First-principles data

Crystal	Space group	System	Theory	Remark	Change in the work of rigid separation from the pure host value, per sulfur atom [eV]	Maximum traction under rigid separation (estimated at the r2SCAN peak-traction opening) [GPa]	Relative shift of the maximum traction from the pure-crystal value, estimated at the opening of maximum traction in r2SCAN [%]
Cu	Fm-3m	cleavage through a sheet of S on Cu sites in the (100) plane, S areal density 3.92 nm⁻², i.e. 1 per 4 in-plane primitive cells, uncharged cell, interlayer spacing 1.79 Å at the cut	PBEsol on rescaled r2SCAN geometries	not checked against measurements	-1.24	19.4	-22.3